r2SCAN gives Mg6PtAu2 [P-62m] a bulk modulus of 74 GPa.

r2SCAN gives InTi5Se2S6 [C2/m] a bulk modulus of 63 GPa.

r2SCAN gives Ni₁₇Ca₅Ge₈ [Amm2] a bulk modulus of 120 GPa.

r2SCAN gives Sm₂OSeF₂ [P6₃/m] a bulk modulus of 94 GPa.

r2SCAN predicts that CaScAgIn [F-43m] has a bulk modulus of 58 GPa.

r2SCAN+rVV10 predicts that C13H28N2O13 [P1] has a bulk modulus of 22 GPa.

r2SCAN+U gives Sr2CoWO6 [P-1] a bulk modulus of 150 GPa.

r2SCAN gives Sn₆CuSc₂ [Cmmm] a bulk modulus of 70 GPa.

r2SCAN predicts that potassium scandium diphosphate [P2₁/c] has a bulk modulus of 44 GPa.

r2SCAN predicts that In₅YCa₄ [P4/mmm] has a bulk modulus of 42 GPa.

r2SCAN+rVV10 predicts that BaAgTaS4 [P21/m] has a bulk modulus of 30 GPa.

r2SCAN gives cubic BaSnO3 [Pm-3m] a bulk modulus of 159 GPa. Experiment gives it a bulk modulus of 146 GPa (cubic, ceramic).